Simulation summary

DFT-r2SCAN gives the (110) face of Cu$_{2}$MnAl Heusler alloy [#225] (Cu$_{2}$MnAl termination above Cu$_{2}$MnAl) a γ$_{surf}$ of 1.58 J m⁻².
DFT-r2SCAN predicts that the (11$\bar{2}$1) face of hexagonal Mn$_{2}$P (2 P termination above 2 Mn) has a vacuum work function of 4.40 eV.
DFT-r2SCAN gives the (111) face of L21 Co$_{2}$MnGa (half a layer of Mn termination above Co) a γ$_{surf}$ of 2.36 J m⁻².
r2SCAN+rVV10 with HSE06 band edges gives the Vac$_{\mathrm{As}}$ defect in Ca$_{6}$Sb$_{2}$AsP [#14] (in the growth regime where the defect forms most readily) a defect formation energy with E$_{F}$ halfway between the VBM and CBM of 1.51 eV.
DFT-r2SCAN predicts that the (001) face of double perovskite LiLa$_{2}$OsO$_{6}$ (half a layer of La$_{2}$O$_{2}$ termination above 2 O, LiOs, 2 O, La$_{2}$O$_{2}$ and 2 O) has a directionally averaged tensile surface stress of 1.1 N/m.
r2SCAN with HSE06 band edges predicts that Cl on O's site in X2-Lu2SiO5 [C2/c] (site 8f at 0.02 0.1 0.9) has a number of singly occupied orbitals in the +1 charge state of 0.00, a number of singly occupied orbitals in the 0 charge state of 1 and a number of singly occupied orbitals in the -1 charge state of 0.00.
DFT-r2SCAN gives the (010) surface of Eu2Rh5B4 [Fmmm] (ending in half a plane of Eu2Rh over 2 B) a directionally averaged tensile surface stress of 0.8 N/m.
DFT-r2SCAN predicts that the (100) face of Mg$_{2}$NiRh$_{5}$B$_{2}$ [#127] (Rh termination above Mg) has a μ$_{loc}$ (topmost Ni atoms) of 1.18 μ_B.